Simulation summary

a single Au adatom on Rh(111) under 1.5% of biaxial tension was studied in DFT-PBEsol (remark: the same calculation in r2SCAN+rVV10 missed its lab check on metal adatoms), where its adsorption energy referenced to the isolated gas-phase atom (negative if bound) equals -3.412 eV.

the Zn_Si substitutional defect near the amorphous SiO2–amorphous InGaZnO4 interface, model 2 (1.6 Å into the amorphous SiO2 from interface 2, at a site bonded to 4 O) was studied in DFT-HSE06 (remark: one site in one model; a metastable level; includes a wider rearrangement of the stack; not converged with the cell's size; this method missed its lab check), where its E(0/-1) − EV, with EV of amorphous InGaZnO4 equals 1.70 eV, its depth of the (0/-1) defect level below the conduction band edge of amorphous InGaZnO4 equals 0.93 eV, its E(0/-1) − EV, with EV of amorphous SiO2 equals 2.52 eV, its depth of the (0/-1) defect level below the conduction band edge of amorphous SiO2 equals 4.96 eV, its E(-1/-2) − EV, with EV of amorphous InGaZnO4 equals 0.94 eV and its depth of the (-1/-2) defect level below the conduction band edge of amorphous InGaZnO4 equals 1.68 eV.